ZnCdAl4O8 [F-43m, No. 216] by r2SCAN => electron band mass 0.35 m_e
Pb2ZrTiO6 [I4/m] by PBE (remark: doubtful) => electron band mass 0.84 m_e
2H-plumbous iodide, atomically thin sheet, 1 layer thick by r2SCAN+D3(BJ) => electron band mass 0.28 m_e
Au2WS4 [P-42m, No. 111] by PBE (remark: doubtful) => electron band mass 0.55 m_e
Cs2TeBr5Cl [I4mm, No. 107] by PBEsol => electron band mass 0.43 m_e
ordered In0.75Ga0.25Te [Pm, No. 6], atomically thin sheet, 3L by LDA => electron band mass 0.12 m_e
Na2TaNbO6 [R3, No. 146] by PBE => electron band mass 0.63 m_e
InGaSc2O6 [Cm] by revPBE => electron band mass 0.39 m_e
YSc4AlIn2N8 [Pm] by PBEsol => electron band mass 0.33 m_e
MgGeCS [Pmm2, No. 25] by PBE+D3 => electron band mass 0.38 m_e
Mo4S3Se5 [Pm] by GLLB-SC => electron band mass 0.61 m_e
ScIn3AlGaN6 [Cm, No. 8] by PBEsol => electron band mass 0.15 m_e